First-principles data

| Crystal | Symmetry | Functional | log-log slope of magnetic moment versus volume | Modulus of hydrostatic compression [GPa] |
|---|---|---|---|---|
| Y₆ScIn₂ | C2/m | r2SCAN | 0.12 | 50.1 |